First-principles data

Ru(c-CCHCHCHCH)* → Ru* + c-CCHCHCHCH* on Ru(0001); harmonic transition-state theory on optB88-vdW//rev-vdW-DF2 (remark: the same calculation in rev-vdW-DF2 missed its lab check on barriers); log10 of the forward rate constant in s⁻¹ (200 °C) 5.2; log10 of the forward rate constant in s⁻¹ (300 °C) 6.6; log10 of the forward rate constant in s⁻¹ (400 °C) 7.6; log10 of the backward rate constant in s⁻¹ (300 °C, per site at unit coverages) 10.1
HF* + O* -> OH* + F* step on the Ir(111) slab; harmonic transition-state theory on RPBE//rev-vdW-DF2; log10 of the forward rate constant in s⁻¹ (200 °C, per site at unit coverages) 7.2; log10 of the forward rate constant in s⁻¹ (300 °C, per site at unit coverages) 7.7; log10 of the forward rate constant in s⁻¹ (400 °C, per site at unit coverages) 8.1
loss of one H atom from adsorbed NH$_{3}$ to the Mo(110) surface, leaving NH$_{2}$* and H*, at a (CH$_{3}$)$_{3}$CN precoverage of 1.7 per nm², periodic surface cell of 1.75 square nanometres; harmonic transition-state theory on RPBE//rev-vdW-DF2; log10 of the forward rate constant in s⁻¹ (200 °C) 4.3; log10 of the forward rate constant in s⁻¹ (300 °C) 5.7; log10 of the forward rate constant in s⁻¹ (400 °C) 6.6; log10 of the backward rate constant in s⁻¹ (300 °C, per site at unit coverages) -0.9
CH$_{3}$C(CH$_{2}$)OH* dissociation to CH$_{3}$C(CH)OH* + H* at the (211) surface of rhodium; harmonic transition-state theory on RPBE//rev-vdW-DF2; log10 of the forward rate constant in s⁻¹ (200 °C) 10.8; log10 of the forward rate constant in s⁻¹ (300 °C) 11.2; log10 of the forward rate constant in s⁻¹ (400 °C) 11.6; log10 of the backward rate constant in s⁻¹ (300 °C, per site at unit coverages) 8.2; log10 of the reaction probability per collision from the gas (300 °C) -0.7
SiClF* → SiCl* + F* on the Si-terminated tetragonal MoSi$_{2}$(112) surface; harmonic transition-state theory on RPBE//rev-vdW-DF2 (remark: the saddle has no imaginary mode on a rigid slab; the surface itself rearranges); log10 of the forward rate constant in s⁻¹ (200 °C) 4.0; log10 of the forward rate constant in s⁻¹ (300 °C) 5.5; log10 of the forward rate constant in s⁻¹ (400 °C) 6.5